Simulation summary

K2ZnMnCl6 in R-3 | r2SCAN+U | electron mass (in the ab plane): 0.46 m_e | electron mass (along c): 0.40 m_e
K6InSn2 in R-3m | DFT-r2SCAN | electrons per atom (filled shells, Sn 5s): 1.6 | band centre from the Fermi level (filled shells, Sn 5s): -6.85 eV | electrons per atom (filled shells, Sn 5p): 3.5 | band centre from the Fermi level (filled shells, Sn 5p): -1.39 eV
MgHf$_{6}$Zr in Amm2 | DFT-r2SCAN | interband ε2 (3 eV): 18 | interband ε2 (5 eV): 5.4
Ca2Pd4Ga3Al in P-4m2 | DFT-r2SCAN | interband ε2 (3 eV): 5.2 | interband ε2 (5 eV): 5.8
LiTlS$_{2}$ in I$\bar{4}$2d | DFT-r2SCAN | calculated band gap: 1.59 eV
UNi$_{2}$ in P6$_{3}$/mmc | DFT-r2SCAN | electrons per atom (filled shells, U 6d): 3.2 | band centre from the Fermi level (filled shells, U 6d): -3.09 eV | electrons per atom (filled shells, U 5f): 2.9 | band centre from the Fermi level (filled shells, U 5f): -1.15 eV | electrons per atom (filled shells, Ni 3d): 8.7 | band centre from the Fermi level (filled shells, Ni 3d): -2.40 eV
AgCeCsS3 in Cmcm | DFT-HSE06 | calculated band gap: 1.83 eV
In$_{3}$GaN$_{4}$ in Cm | DFT-r2SCAN | mean Bader basin volume (In): 15.1 Å³ | mean Bader basin volume (Ga): 10.3 Å³ | mean Bader basin volume (N): 15.0 Å³
AgHgRhCl6 in P-31c | DFT-r2SCAN | field gradient Vzz (Ag): -1.30 ×10²¹ V/m² | field gradient's asymmetry (Ag): 0.00 | field gradient Vzz (Rh): -0.16 ×10²¹ V/m² | field gradient's asymmetry (Rh): 0.00 | field gradient Vzz (Cl): -17.1 ×10²¹ V/m² | field gradient's asymmetry (Cl): 0.91
Ag$_{5}$BiTe$_{4}$ in Pmmn | r2SCAN+rVV10 | mean Bader basin volume (Ag): 20.5 Å³ | mean Bader basin volume (Bi): 26.3 Å³ | mean Bader basin volume (Te): 32.5 Å³
SrAl2Si2O8 in P21/c | DFT-r2SCAN | field gradient Vzz (Sr): 4.50 ×10²¹ V/m² | field gradient's asymmetry (Sr): 0.73 | quadrupole coupling size (Sr): 33.2 MHz | highest NQR line (Sr): 5.28 MHz
Cu2Au4Zn3 in C2/m | DFT-r2SCAN | mean Bader charge (Cu): 0.24 e | mean Bader charge (Au): -0.53 e | mean Bader charge (Zn): 0.54 e